Calculated properties

| compound | symmetry | case | method | remark | surface energy [J/m²] |
|---|---|---|---|---|---|
| CsKPdH$_{4}$ | I$\bar{4}$m2 | (100) facet, d$_{slab}$ = 15.2 Å | SCAN+rVV10 | doubtful: it includes the strain energy of another functional's geometry | 0.19 |
| Fe$_{2}$CoNi$_{3}$ | Cmmm | (100) facet, d$_{slab}$ = 6.9 Å | r2SCAN+rVV10 | doubtful: it includes the strain energy of another functional's geometry | 2.92 |
| TiSiGe | P2/c | (001) facet, d$_{slab}$ = 6.3 Å | LDA | doubtful: it includes the strain energy of another functional's geometry | 1.86 |
| CaTl$_{2}$I$_{4}$ | C2/m | (100) facet, d$_{slab}$ = 6.5 Å | TM | doubtful: it includes the strain energy of another functional's geometry | 0.11 |
| RhIn$_{4}$ | P4/mmm | (001) facet, d$_{slab}$ = 17.9 Å | PET-MAD-S 1.6 (machine-learned potential) | - | 0.65 |
| CoCu | R-3m | (0001) surface, 16.4 Å film | r2SCAN | - | 1.66 |
| Ta$_{4}$WRu | P4/mmm | (110) facet, d$_{slab}$ = 6.8 Å | PET-OMat-S (machine-learned potential) | - | 2.60 |
| trirutile-type MgBi$_{2}$O$_{6}$ | - | (001) facet, d$_{slab}$ = 9.8 Å | LAK | doubtful: it includes the strain energy of another functional's geometry | 1.66 |